The (101) surface of Hf4IrAs (space group P4/mcc) (8.4 Å film) was studied in LDA (remark: doubtful: it includes the strain energy of another functional's geometry), where its surface energy per unit area equals 2.14 J m⁻².
Within r2SCAN+D3(BJ)-ATM+SOC, MgRu2Al3 (space group P4/mmm) is found to have a formation energy per atom of -0.57 eV atom⁻¹.
monoclinic Sn2Ni3CoY4 (space group Cm) was studied in r²SCAN, where its average nearest-neighbor distance around Ni (CN = 9) equals 2.756 Å and its average nearest-neighbor distance around Co (CN = 9) equals 2.744 Å.
Neutral In on the Ni site (In_Ni) in hexagonal In2AuNi3 (space group P-6m2) (36-atom cell, from the pure elements) was studied in LDA (remark: doubtful: it includes the strain energy of another functional's geometry), where its defect formation energy equals -0.13 eV.
Within HSE, a (010)-oriented monoclinic K4RbF5 surface (space group C2/m) (7.6 Å film) is found to have an ionisation energy of 6.93 eV.
a (11-20)-oriented trigonal ZnHg2STe2 surface (space group P3m1) (8.7 Å film) was studied in TASK, where its ionisation energy equals 5.46 eV.
Within r²SCAN, monoclinic Sc4N2Se3 (space group C2/m) is found to have a formation energy per atom of -2.00 eV atom⁻¹.
orthorhombic Al4CoTi (space group Amm2) was studied in r²SCAN, where its formation energy per atom equals -0.33 eV atom⁻¹.